We ran hybrid DFT (HSE06) on Mg2Hg2S3Se [#160] and found that its ΔE_f is -0.89 eV per atom.
When intermetallic LaRu2Zn3 [#191] is calculated with SevenNet-l3i5 (machine-learned potential), the volume is 17.6 Å³/atom.
We ran DFT (LDA) on Zr2PtPdSi2 (zirconium platinum palladium silicide) [#187] (remark: doubtful: it includes the strain energy of another functional's geometry) and found that its ΔE_f is -0.95 eV per atom.
We ran vdW-DF-C09 on intermetallic LuAl [#221] and found that its volume is 21.0 Å³/atom.
We ran hybrid DFT (HSE06) on Sn2SiGe5 [Cm] and found that its ΔE_f is 0.05 eV per atom.
We ran PET-MAD-S 1.6 (machine-learned potential) on Ti2NbGe6 (titanium niobium germanide) [#21] and found that its incompressibility is 117 GPa.
When InAl5P6 (indium aluminum phosphide) [#146] is calculated with GFN1-xTB (tight binding), the lowest zone-center optical phonon frequency (negative if imaginary) is 73.40 cm^-1.
We ran PET-OMAD-S+D3(BJ) (machine-learned potential) on InGa4P3Sb2 [R3m] (remark: without LO-TO splitting) and found that its top zone-centre optical mode is 364 cm^-1.
We ran MS2 on Mg2HgZnSe4 (magnesium mercury zinc selenide) [#115] (remark: doubtful: it includes the strain energy of another functional's geometry) and found that its ΔE_f is -0.88 eV per atom.
We ran DFT-PBEsol on In4GaAl3P8 (indium gallium aluminum phosphide) [#115] and found that its ΔE_f is -0.36 eV per atom.
When TiAl2Si [I-4m2] is calculated with PBEsol+SOC, the computed bandgap is 0.00 eV.
We ran TPSS on intermetallic PtGa [#194] and found that its volume is 17.0 Å³/atom.
We ran MS-PBEl on intermetallic ZrZnPb2 [#123] (at 1.5 gigapascals) (remark: doubtful) and found that its average electron speed at the Fermi level is 6.276 10⁵ m/s.
When Al5AsSb4 [#160] (at 6 gigapascals) is calculated with GAM, the volume is 26.6 Å³/atom.
We ran HISS on GeZr2S3Se3 [#156] (-0.75% (10-10) biaxial strain) and found that its computed direct gap E_g,dir is 1.659 eV.
When KAgCu2Br4 (potassium silver copper bromide) [#23] is calculated with hybrid DFT (HSE06), the volume is 30.5 Å³/atom.
When intermetallic IrAg2CuAl4 [#156] is calculated with DFT-PBEsol, the lowest zone-center optical phonon frequency (negative if imaginary) is 40.13 cm^-1.
When Cs2MnF2Cl4 [I4/mmm] is calculated with DFT (r2SCAN), the volume is 27.8 Å³/atom.
When SrGaSb [P3m1] is calculated with DFT (r2SCAN), the lattice parameter along the a axis is 4.439 angstrom, the c-axis length is 5.207 angstrom, the mass density is 5.217 g/cm^3 and the ⟨d_NN⟩ is 2.925 angstrom.
When Mg6Tl2N (magnesium thallium nitride) [#225] is calculated with DFT-PBEsol, the volume is 19.2 Å³/atom.
When KrCl2 [#136] is calculated with r2SCAN+rVV10, the ΔE_f is -0.06 eV per atom.
We ran N12 on Be2Mg2Se3Te [#160] (remark: without LO-TO splitting) and found that its top zone-centre optical mode is 554 cm^-1.
When intermetallic MgHfFe4 [#216] is calculated with SCAN (remark: doubtful: it includes the strain energy of another functional's geometry), the ΔE_f is -0.09 eV per atom.
We ran CHGNet 0.3.0 (machine-learned potential) on Ba2MgInZn2Ga4 [#21] ((001) biaxial strain, ε_∥ = -1.5%, ε_⊥ = 0) (remark: without LO-TO splitting) and found that its top zone-centre optical mode is 192 cm^-1.